Calculated properties

We ran optB86b-vdW on a 6-layer stack of MoS$_{2}$ in AbA CaC AbA CaC AbA BcB stacking (sites labeled bottom to top, uppercase for anions and lowercase for cations) (remark: not checked against measurements) and found that its mean electrostatic potential at layer 2's atoms minus layer 1's (from the bottom) is 65.3 mV, its mean electrostatic potential at layer 3's atoms minus layer 2's (from the bottom) is -56.5 mV, its mean electrostatic potential at layer 4's atoms minus layer 3's (from the bottom) is 56.7 mV, its mean electrostatic potential at layer 5's atoms minus layer 4's (from the bottom) is -58.4 mV and its mean electrostatic potential at layer 6's atoms minus layer 5's (from the bottom) is -66.4 mV.